Simulation summary

1. aluminum iodate (P6₃): at 0 K, r2SCAN largest clamped electro-optic coefficient 9.84 pm/V, clamped Pockels figure of merit n³r maximised over direction 69.1 pm/V, maximum clamped n³r/ε (ε along the applied field) 9.73 pm/V
2. rhombohedral cesium lead trifluoride: at 0 K, r2SCAN largest clamped electro-optic coefficient 9.37 pm/V, clamped Pockels figure of merit n³r maximised over direction 43.5 pm/V, maximum clamped n³r/ε (ε along the applied field) 3.17 pm/V
3. BaI4 (P21): at 0 K, r2SCAN+rVV10 largest clamped electro-optic coefficient 16.85 pm/V, largest product of refractive index cubed and clamped Pockels coefficient 213.6 pm/V, maximum clamped electro-optic figure of merit n³r/ε (ε along the field) 19.19 pm/V
4. ordered In₁.₅Al₀.₅Se₃ (Pm): at 0 K, r2SCAN+rVV10 largest clamped electro-optic coefficient 8.57 pm/V, largest product of refractive index cubed and clamped Pockels coefficient 144.0 pm/V, maximum clamped electro-optic figure of merit n³r/ε (ε along the field) 17.99 pm/V
5. K₂Li₂(SeO₃)(SeO₄) (Pc): at 0 K, r2SCAN largest clamped electro-optic coefficient 2.62 pm/V, clamped Pockels figure of merit n³r maximised over direction 9.4 pm/V, maximum clamped n³r/ε (ε along the applied field) 1.72 pm/V
6. wurtzite cadmium telluride (P6₃mc): at 0 K, r2SCAN+rVV10 largest clamped electro-optic coefficient 6.10 pm/V, largest product of refractive index cubed and clamped Pockels coefficient 121.6 pm/V, maximum clamped electro-optic figure of merit n³r/ε (ε along the field) 11.69 pm/V
7. Naples yellow (Ima2): at 0 K, r2SCAN largest clamped electro-optic coefficient 2.15 pm/V, clamped Pockels figure of merit n³r maximised over direction 24.3 pm/V, maximum clamped n³r/ε (ε along the applied field) 1.08 pm/V
8. RbGeCl3 (R3m): at 0 K, r2SCAN+rVV10 largest clamped electro-optic coefficient 40.50 pm/V, clamped Pockels figure of merit n³r maximised over direction 346.5 pm/V, maximum clamped n³r/ε (ε along the applied field) 18.17 pm/V